We ran PET-OMAD-S+D3(BJ) (machine-learned potential) on AlScZn₃S₆ (space group R3m) and found that its Voigt–Reuss–Hill shear modulus is 24.57 GPa, its Young's modulus E in the Hill approximation is 66.55 GPa, its second-order elastic constant C11 is 106.5 GPa, its second-order elastic constant C12 is 53.69 GPa, its second-order elastic constant C13 is 62.04 GPa and its second-order elastic constant C33 is 119.2 GPa.
When Zn₅CdCaSe₇ (space group R3m) is calculated with DFT-PBEsol, the heat of formation is -0.8 eV atom⁻¹.
When ZnMgSi₂P₄ (space group Cm) is calculated with r2SCAN+rVV10 (remark: doubtful), the hole effective mass (harmonic mean over directions) is 0.551 m_0.
When ScLa2Zn3 (space group P4/mmm) is calculated with DFT-HSE06, the N(E) within ~0.2 eV of EF is 0.834 states/eV per atom.
We ran PBE0 on Cd₂SiGePAs₃ (space group P1) (in the unit cell of Zn₂SiGePAs₃) and found that its calculated Eg is 2.5 eV.
When Al₂Na₂Po₃Te (space group Fmm2) is calculated with DFT-r2SCAN, the V/N is 31 Å^3/atom.
We ran DFT (LDA) on NiCuRu₂ (space group Pmm2) and found that its N(E) within ~0.2 eV of EF is 0.919 states/eV per atom and its Fermi velocity averaged over the Fermi surface is 3.493 10⁵ m/s.
We ran DFT-r2SCAN on Nb₂S₃O (space group Pm) (remark: doubtful: it includes the strain energy of another functional's geometry) and found that its heat of formation is -1.5 eV atom⁻¹.
We ran DFT-r2SCAN on Pt₂Ir₂Ca₄C₃N (space group Fmmm) (in the unit cell of Sr₄Ir₂Pt₂C₃N) (remark: without LO-TO splitting) and found that its maximum zone-center phonon frequency (no LO-TO splitting) is 945 1/cm.
We ran DFT-HSE06 on BaLaCuSe4 (space group I4mm) and found that its calculated Eg is 0.0 eV.
We ran DFT-PBEsol on Mg₂BaO₃ (space group P3̄m1) and found that its V/N is 13 Å^3/atom.
We ran PET-OMat-S (machine-learned potential) on AuCuLu₁₀ (space group I4/mmm) and found that its lowest optical phonon frequency at Γ (imaginary shown as negative) is 39.20 1/cm.
We ran r2SCAN+D3(BJ)-ATM on IrRbS₂ (space group R3̄m) and found that its V/N is 21 Å^3/atom.
We ran PET-OMat-S (machine-learned potential) on CuGe₄SSe₄ (space group R3m) and found that its lowest optical phonon frequency at Γ (imaginary shown as negative) is 22.35 1/cm.
When Ga₂TeSH₂ (space group P1) is calculated with rVV10, the V/N is 22 Å^3/atom.
We ran HSEsol+SOC on HgCd₃S₂Se₂ (space group Pmm2) and found that its calculated Eg is 1.1 eV.
When Br₂ICl (space group C2/m) (+1.5% (001) biaxial strain) is calculated with rVV10 (remark: doubtful: it relaxed to a cell whose proportions differ from the given one's by over 8%), the ΔE vs. the undeformed cell is 0.798 meV per atom and the average in-plane stress (σxx + σyy)/2 (tensile > 0) is 0.266 GPa.
We ran DFT-r2SCAN on Ga3AlN3P (space group R3m) and found that its calculated Eg is 0.4 eV.
When TiAg₂Cs₂S₄ (space group C222) is calculated with DFT-HSE06, the bulk modulus is 22 GPa.
We ran DFT-HSE06 on TaNb2W3 (space group P2/m) and found that its V/N is 17 Å^3/atom.
When PdNi₂Ir₃Sc₆ (space group Cmmm) is calculated with DFT-HSE06, the V/N is 17 Å^3/atom.
When Mo2GaC MAX phase (space group P63/mmc) (-1% biaxial strain in the (0001) plane) is calculated with DFT-r2SCAN, the V/N is 13 Å^3/atom.
We ran PET-OMat-S (machine-learned potential) on PdPtSr₄ (space group C2/m) (remark: without LO-TO splitting) and found that its maximum zone-center phonon frequency (no LO-TO splitting) is 127 1/cm.
We ran DFT-r2SCAN on Rh₃La₂Ge (space group R3̄m) (-3% (0001) biaxial strain) (remark: without LO-TO splitting) and found that its maximum zone-center phonon frequency (no LO-TO splitting) is 261 1/cm.
We ran DFT-r2SCAN on InNb₄C₂P (space group P6̄m2) and found that its resistivity ρ at 300 K is 30 micro-ohm cm.
When Cd₃CaO₄ (space group Pmmm) is calculated with MACE-MPA-0 (machine-learned potential), the V/N is 14 Å^3/atom.
We ran DFT-PBEsol on Sn₂YLa (space group Amm2) and found that its V/N is 29 Å^3/atom.
We ran MS1 on Cu₃AsTe₂Se₂ (space group C2) and found that its heat of formation is -0.1 eV atom⁻¹.
We ran MACE-MPA-0 (machine-learned potential) on ZnSi (space group R3̄m) and found that its V/N is 15 Å^3/atom.
We ran DFT-HSE06 on ZnMgTe₂ (space group I4̄2d) (-0.5% (110) biaxial strain) and found that its calculated Eg is 2.7 eV.
We ran DFT (LDA) on HfSc₂N (space group Immm) (+2.4% (001) biaxial strain) and found that its N(E) within ~0.2 eV of EF is 0.910 states/eV per atom and its Fermi velocity averaged over the Fermi surface is 2.589 10⁵ m/s.
We ran DFT-r2SCAN on MgCu2GeTe4 (space group I-42m) (remark: without LO-TO splitting) and found that its maximum zone-center phonon frequency (no LO-TO splitting) is 262 1/cm.